Simulation summary

B₂CoFe₃ [Fmm2], Fe_Co⁰, in-plane biaxial strain of +1.6%, (010)-oriented ({110} in the tetragonal setting), supercell size 24 atoms, elemental reference states | DFT (LDA) | E_form: -0.07 eV
Au₃Mg₂ [P-3m1], Pb_Mg, doped with 25% lead | PBEsol+D3(BJ) | near-Fermi-level density of states (DOS, window half-width ≈ 0.4 eV): 0.316 states/eV per atom
Te₂Zr [P-3m1], two-dimensional crystal, 1-layer slab | optB88-vdW | electron work function: 5.06 eV
PbSe₂Sn [R-3m], (11-20) face, 17.3 Å slab | DFT-HSE06 | calculated band gap Eg: 0.98 eV
Al₃InP₄ [P-43m] | DFT-PBEsol | density: 3.076 g/cm^3 | mean nearest-neighbor separation: 2.395 Å | lattice parameter along the a axis: 5.567 Å | average nearest-neighbor distance around Al (CN = 4): 2.378 Å | average nearest-neighbor distance around In (CN = 4): 2.514 Å
YAl5N6 [P2/m] | DFT-PBE | formation enthalpy: -1.14 eV/atom
AlAs₄Ga₃ [Pm], V_As⁰ (site 2 of 4), 32-atom supercell | WC | calculated largest spacing between adjacent energy levels near the Fermi level: 0.256 eV | calculated ε(lowest unoccupied) − ε(highest occupied): 0.000 eV [observed: Ga0.75Al0.25As (alloy, F-43m): band gap = 1.81 eV (film, 300 K, direct, reflectivity)]
Pb₄SSe₃ [Pm-3m] | DFT-PBE | mean atomic volume: 29.4 Å^3/atom